According to HSE06 (partly with r²SCAN force constants) + T-matrix and Boltzmann transport, carbon replacing arsenic (C$_{As}$) in zinc-blende GaAs (F-43m) (charge -1, no free-carrier scattering, 1e20 defects/cm³) (remark: the same calculation in r2SCAN missed its lab check on dopants that give free carriers) has a lattice thermal conductivity κ$_{L}$ at 300 K in the mass-only approximation for defect scattering of 38.9 W/(m K).
At the optB88-vdW//rev-vdW-DF2 level, the elementary step Ru(CH$_{2}$CHCHCH$_{2}$)(CO)$_{3}$* + O* → Ru(CH$_{2}$CHCHCH)(CO)$_{3}$* + OH* on Ru(0001) (remark: this method puts whole depositions too far uphill) shows a Δ$_{r}$E for separately adsorbed species of 0.44 eV.
At the r²SCAN + defect scattering theory level, interstitial fluorine (F$_{i}$) in orthorhombic TiSi$_{2}$ (Fddd) (with a the shortest axis and c the longest) (remark: not checked against measurements; a host atom left its site as it relaxed) shows a Δρ$_{0}$,avg/c in the dilute limit of 22.2 μΩ cm per at.%, a dρ_0,a/dc (c → 0) of 17.9 μΩ cm per at.%, a residual resistivity increase per at.% of defects along [010], dilute limit of 22.9 μΩ cm per at.% and a dilute-limit defect resistivity per at.% for current along c of 25.9 μΩ cm per at.%.
According to r²SCAN+rVV10//rev-vdW-DF2, F adlayer on the Al-terminated Al$_{3}$Ti(110) surface (1.4 nm² cell) (remark: not checked against measurements) has an average formation energy per adsorbate at a coverage of 0.7 nm⁻², relative to gas-phase F$_{2}$ of -4.39 eV.